Simulation summary

1. Cd1 Hg1 Se1 Te1 [No. 160], (11-20) surface, 6.8 Å slab: PBE E_surf 0.2 J/m²
2. Cd2Hg2ZnTe5 [R3m]: Stillinger-Weber (force field) C44 14.64 GPa
3. hexagonal trisodium phosphide, Ge at the P position (GeP), substituted fraction x = 1/6: SevenNet-l3i5 (machine-learned potential) substitution energy E_sub 1.3 eV
4. Re1 S5 Se1 W2, 2D sheet: WC (remark: doubtful) DOS near E_F (about ±0.4 eV) 0.392 states/eV per atom
5. Al5 As6 Ga3 Sb2 [No. 8]: PET-OMat-S+D3(BJ) (machine-learned potential) ΔH_f -0.3 eV/atom
6. Au1 Mg3, (0001) surface slab, approximately 8 Å thick, with Mn on the outermost Mg sites: r2SCAN net magnetic moment μ 1.1 μB per atom
7. Ag1 Co1 Sn2 [No. 31], (010) surface, 6.9 Å slab: PET-OMat-S (machine-learned potential) E_surf 0.5 J/m²
8. gamma-copper monobromide [No. 216], (110) surface, 7.9 Å slab: RPBE VBM depth below vacuum 5.3 eV
9. Ga1 In3 Se4 [No. 8], 2D sheet, N = 2 layers: PBE+D3(BJ) calculated E_g 1.0 eV
10. C3 Mo2 W1 [No. 8]: PBEsol Debye temperature Θ_D from the average sound velocity 746.6 K
11. Al2 In1 N3 [No. 186], C at the N position (CN) (next to 1 Al and 3 In), substituted fraction x = 1/18: PBEsol (remark: doubtful) total spin moment per cell 0.119 μB, highest spin magnetic moment among all atomic sites 0.031 μB
12. Ag1 Cu1 Ni4 Sb1 Sn1 [No. 119]: PET-OMat-S (machine-learned potential) Hill shear modulus 33.28 GPa, E_VRH 92.33 GPa, frequency of the highest optical mode at Γ in the computed cell 234.5 cm^-1, ν_H 0.387
13. B2 RuAl [Pm-3m], (110) surface, 16.8 Å film: r2SCAN work function Φ 4.8 eV
14. Pb4SnSe5 [R-3m], Sb substituting for Pb (site 1 of 2), 8.33% Sb: PBEsol length of lattice vector a 4.269 Å, lattice parameter c 53.05 Å, average nearest-neighbor distance at the 6-coordinate dopant site 2.920 Å, change in average atomic volume -0.582 %
15. C4 Mo1 Ta1 V2 [No. 12]: PET-OMAD-S (machine-learned potential) Hill shear modulus 159.3 GPa, E_VRH 404.7 GPa, ν_H 0.270, longitudinal sound speed in the polycrystalline material 7.440 km s⁻¹, S-wave velocity of the polycrystalline material 4.174 km s⁻¹, Debye temperature Θ_D from the average sound velocity 648.7 K
16. Ge2 Mg1 N8 Sn2 Zn3 [No. 1]: PET-OMat-S (machine-learned potential) mean atomic volume 13 Å3/atom
17. hexagonal cadmium(II) telluride, (10-10) surface, 12.1 Å slab: r2SCAN E_surf 0.2 J/m²
18. N2 Ru1 Zr1 [No. 166], (11-20) surface, 8.2 Å slab: PBEsol average nearest-neighbor distance 2.113 Å, vertical distance between the film's topmost and bottommost nuclei 6.500 Å, minimum interatomic distance 2.069 Å
19. Mo1 Si6 W2 [No. 12]: MACE-MPA-0 (machine-learned potential) (remark: without LO-TO splitting) highest Γ-point phonon frequency 397 cm^-1
20. Ge1 Si7 Ti2 V2 [No. 5], Cu at the Si position (Cu_Si) (next to 5 Si, 3 Ti and 2 V), 7.14% Cu substitution: PBE DOS near E_F (about ±0.4 eV) 0.421 states/eV per atom
21. Sc4AlInN6 [C2/m], (010) surface, 9.4 Å film: HSEsol calculated E_g 2.0 eV
22. Al1 In1 O3 [No. 160], neutral native Al interstitial (Al_i), 35-atom supercell, elemental reference states: PET-OMat-S (machine-learned potential) E_f 2.4 eV
23. Cd2 S3 Zn1 [No. 156]: HSE06+D3(BJ) calculated minimum vertical band gap 2.261 eV
24. Al2 In2 Se3 Te3, Cl at the Te position (ClTe) (next to 1 Al and 2 In) in a sheet, substituted fraction x = 1/6: PBE work function Φ 4.8 eV